ordered Si0.5Ge0.5C (#40)
functional: r²SCAN
mean density of states in a window of roughly ±0.4 eV centred on E_F: 0.270 states/eV per atom
highest Γ-point phonon frequency of the simulation cell: 1225 1/cm

D022 NbPd3, ε_biax = -1.5% in the (110) plane
functional: HSE06
remark: without LO-TO splitting
highest-frequency Γ mode without LO–TO splitting: 234 1/cm